DFT results

compound, symmetry, system, theory, remark, result
GaAs, -, "Re dopant on a Ga site, net spin 1 μB at charge +1 and 0 μB at charge 0", HISS, this method missed its lab check, transition level above valence band (+1/0) 0.38 eV; transition level below conduction band (+1/0) 1.34 eV
fcc Cu(111) / Al3W-terminated P6322 Al5W(10-10) junction, -, "listed from the bottom up, matched at 8:1 surface cells, strained by up to 1.9%, each crystal's close-packed rows turned from the last one's by 8°", LAK + Landauer transport, the same calculation in r2SCAN missed its lab check on sharp joins of pure metals; an idealized interface, specific resistance 3.01 fΩ m²; mean electron reflection probability (incident from the lower Cu) 82.2 %; mean electron reflection probability (incident from the upper Al5W) 37.8 %; Landauer conductance per area 0.1990 ×10¹⁵ S/m²
tetragonal YIr2Si2, "P4/nmm, tetragonal", r2SCAN structure, r2SCAN, -, "product ρλ of resistivity and mean free path (constant mean free path, along a) 11.9 ×10⁻¹⁶ Ω m²; product ρλ of resistivity and mean free path (constant mean free path, along c) 43.7 ×10⁻¹⁶ Ω m²; product ρλ of resistivity and mean free path (constant mean free path, from the conductivity's mean over directions) 15.7 ×10⁻¹⁶ Ω m²"
single Cu atom inserted into an amorphous SiCN:H network with 39 at.% H, -, "charge +1, Fermi level at mid-gap, mean over cells' lowest sites", r2SCAN, not checked against measurements; the glass is a bond-switching model; the glass settled further in some cells, solution energy (against bulk Cu) 2.06 eV; solution energy (against a free Cu atom) -1.84 eV
the gas-phase dissociative ionization e⁻ + HfMe3 → HfMe2⁺ + CH3 + 2 e⁻, -, -, B2GP-PLYP-D3(BJ)//ωB97X-D3(BJ), not checked against measurements, thermochemical threshold energy at 0 K 9.38 eV
isolated neutral Si–Tc atom pair, -, "lowest electronic state found, relative to the separate atoms", scalar-relativistic Hartree-Fock, not checked against measurements, interaction energy (0.5 Å apart) 1146.7 eV; interaction energy (0.6 Å apart) 653.4 eV; interaction energy (0.7 Å apart) 402.7 eV; interaction energy (0.8 Å apart) 257.3 eV; interaction energy (0.9 Å apart) 165.6 eV; interaction energy (1 Å apart) 106.1 eV
gaseous In(NMe2), -, name: (dimethylamido)indium, PBE0-D3(BJ)//ωB97X-D3(BJ), not checked against measurements; more diffuse functions might bind the anion more, adiabatic electron affinity 0.23 eV; anion vertical detachment energy 0.22 eV
β-Si3N4, -, "C–P complex (C_{N}–P_{Si}), charge +1, spin 1/2, on the N site with 3 Si at a mean 1.73 Å, about Cs symmetry, nucleus: Si with 4 N at 1.73 to 1.75 Å, 3.4 Å from the atom with the most spin, mean of 2 alike", PBEsol on HSE06 geometries, -, net spin on the atom (in its Voronoi cell) 0.001 electrons
a-InGaZnO (In:Ga:Zn = 10:1:1), -, "105 O atoms, defect-free, quenched sample 4", r2SCAN, not checked against measurements; a learned potential made the glass, standard deviation over atoms of the initial-state O 1s shift 0.28 eV; lowest initial-state O 1s binding-energy shift (relative to their mean) -0.62 eV; highest initial-state O 1s binding-energy shift (relative to their mean) 0.85 eV
Cu2O(100) with 5.6 bridging OH per nm² (a model of copper's native oxide), -, "reaction O-H* + HfCl4 → O-HfCl3* + HCl at a full inhibitor layer of acetylacetone (enol) (bound by Hacac + OH* → C5H7O2* + H2O; 2.8 per nm²), less one molecule per cell,, 1.43 nm² cell, gas at 10 Pa", transition-state theory on rev-vdW-DF2//r²SCAN+rVV10, not checked against measurements; with estimated vibrations, Arrhenius activation energy of the reaction from the adsorbed state (250 °C) 1.07 eV
otherwise H-terminated Si(110), -, "reaction SiH2CH3* + H* → SiH2* + CH4(g) (elimination from an adsorbed fragment; the group's CH3 leaves with the other site's H) at two bonded surface atoms (Si-SiH2CH3 and Si-H), 1.25 nm² cell", RPBE//r²SCAN+rVV10, not checked against measurements, activation barrier 2.74 eV
quartz (SiO2), "P3_221, trigonal", "C–F complex (C_{O}–F_{i}), charge 0, spin 1/2, about C1 symmetry", r²SCAN on HSE06 geometries, -, net spin on all the C atoms 0.76 electrons; net spin on all the F atoms 0.11 electrons; net spin on all the O atoms 0.10 electrons; net spin on all the Si atoms 0.03 electrons
bare anatase TiO2(001) surface, -, "etch step *Ti + *OH + HF(g) → *Ti-F + H2O(g) (HF turning OH into H2O; once the site has reacted with 1 HF), 1.28 nm² cell", r²SCAN+rVV10, -, zero-point correction to the reaction energy (from the separated reactants to the separated products) 0.01 eV
Ga-Zn-O in the amorphous phase (Ga:Zn at. ratio 2:1), -, "O atom (bonded to 1 Ga and 2 Zn; to 1 Ga and 3 Zn without the defect; 2.98 Å from the defect) at interstitial H (charge -1; as a hydroxyl; nearest metals Zn at 2.4 Å, Zn at 2.5 Å, Zn at 2.6 Å, Zn at 2.8 Å and Ga at 2.8 Å)", LAK on r²SCAN geometries, "such values missed their lab check; a learned potential made the glass; metals trap two of the electrons, and in HSE06 such forms are almost never as stable as charge +1; includes a lasting rearrangement of the glass", quadrupole coupling C_Q of ¹⁷O 4.56 MHz
cubic BN, "F-43m, cubic", "Mg dopant on a B site, charge -1", PBEsol, -, distance from Mg to N (the 4 nearest N) 1.82 Å; stretching force constant between Mg and N (the 4 nearest N) 20.7 eV/Å²
antipolar orthorhombic Hf0.5Zr0.5O2 (space group Pbca) with substitutional molybdenum at 12.5% of cation sites and charge-compensating vacancies at 6.25% of cation sites, -, "stress-free, one quasi-random Zr14Hf12Mo4O64 cell", r²SCAN+rVV10, -, effective coordination number of O 3.0; mean bond length of O 2.088 Å